Q: What does r²SCAN+U give for CrO$_8$PaSi$_2$ in I-4m2?
A: The log moment slope with log volume is 0.21 and the hydrostatic bulk modulus is 200 GPa.

Q: What does r²SCAN+rVV10 give for C5H10Cl2CuN4 in P-1?
A: The mean Bader charge (Cu) is 1.03 e, the mean Bader charge (C) is 0.27 e, the mean Bader charge (N) is -0.44 e, the mean Bader charge (H) is 0.05 e and the mean Bader charge (Cl) is -0.57 e.

Q: What does r²SCAN give for Ca$_2$Ir$_3$Sn in R-3m?
A: The states at Fermi level with spin-orbit coupling is 0.93 per eV per atom.

Task: estimate the r²SCAN result for GeHfTi in P-62m.
Answer: electrons per atom (filled shells, Ge 4p) 3.2 and band centre from the Fermi level (filled shells, Ge 4p) -3.02 eV

Task: estimate the r²SCAN+rVV10 shifted to the HSE06 gap result for C$_{14}$H$_{14}$N$_2$O$_4$Zn in P-1.
Answer: onset of direct absorption at 1 per μm 3.92 eV, computed onset above band gap 0.16 eV, onset of direct absorption at 10 per μm 4.75 eV, direct absorption at 589 nm 0.00 per μm and efficiency of an ideal solar cell 0.5 μm thick by direct absorption 0.1 %

Q: What does r²SCAN give for lithium orthotantalate (Li$_3$TaO$_4$) in Pmn2$_1$?
A: The energy of formation is -2.7 eV per atom.

Task: estimate the r²SCAN result for CaNaO$_6$TaTi in Pc.
Answer: hole mass (at 8° from a) 4.7 m_e, hole mass (at 8° from the normal to the ab plane) 5.4 m_e and hole mass (along b) 5.6 m_e

Q: What does r²SCAN give for O$_{12}$PbPu$_3$Tl$_4$ in Im-3m?
A: The nearest neighbours (Pu–O) is 1.89 Å, the nearest neighbours (Pb–O) is 2.45 Å and the nearest neighbours (Tl–O) is 3.08 Å.